Computed values

## film of monoclinic SrAl4O7(001) on cubic BN(110)
r2SCAN+rVV10 with HSE06 band edges results
valence offset (film less substrate): -1.96 eV
conduction offset (film less substrate): -2.16 eV